{"formula": "Al1 N1", "case": "tungsten-for-aluminum substitution, charge 0, spin 3/2, about Cs symmetry, nucleus: N with 3 Al at 1.86 to 1.88 Å and 1 W at 2.18 Å, 2.18 Å from the atom with the most spin", "xc": "r²SCAN on HSE06 geometries", "remark": "the ground state is unsure", "e²Qq/h (¹⁴N) [MHz]": 0.22, "site spin magnetisation (Voronoi-cell integration) [electrons]": 0.152}
{"formula": "h-BN", "sg": "P63/mmc", "case": "magnesium-for-boron substitution, at the measured lattice, charge 0, spin 1/2, about C1 symmetry, nucleus: N with 3 B at 1.44 to 1.45 Å, 2.4 Å from the atom with the most spin, mean of 2 alike", "xc": "PBEsol on HSE06 geometries", "remark": "the sign means little, as η is near 1", "e²Qq/h (¹⁴N) [MHz]": -0.20}